DFT results

| crystal | symmetry | system | functional | result |
|---|---|---|---|---|
| rhombohedral perovskite LaAlO3 | - | silver incorporated on the aluminum sublattice (Ag_{Al}) | hybrid DFT (HSE06) | r_min(Ag–O), charge state q = -1 2.08 Å; off-centre displacement of the Ag atom at charge -1 0.00 Å; r_min(Ag–O), charge state q = -2 2.09 Å; off-centre displacement of the Ag atom at charge -2 0.43 Å |
| Aurivillius-phase SrBi2Ta2O9 | Cmc21, #36 | interstitial silver (Ag_{i}) | hybrid DFT (HSE06) | r_min(Ag–O), charge state q = +3 1.98 Å; r_min(Ag–O), charge state q = +1 2.20 Å |
| LiNbO3-type LiTaO3 | - | silver incorporated on the tantalum sublattice (Ag_{Ta}) | DD-RSH-CAM | r_min(Ag–O), charge state q = +4 1.92 Å; off-centre displacement of the Ag atom at charge +4 0.25 Å; r_min(Ag–O), charge state q = +3 1.93 Å; off-centre displacement of the Ag atom at charge +3 0.17 Å; r_min(Ag–O), charge state q = +1 1.91 Å; off-centre displacement of the Ag atom at charge +1 0.30 Å |
| hexagonal GeO2 | - | interstitial silver (Ag_{i}) | hybrid DFT (HSE06) | r_min(Ag–O), charge state q = +2 2.05 Å; r_min(Ag–O), charge state q = +1 2.20 Å; r_min(Ag–O), charge state q = 0 2.22 Å |
| t-ZrO2 | - | silver incorporated on the zirconium sublattice (Ag_{Zr}) | DFT (r2SCAN) | r_min(Ag–O), charge state q = +1 1.94 Å; off-centre displacement of the Ag atom at charge +1 0.28 Å |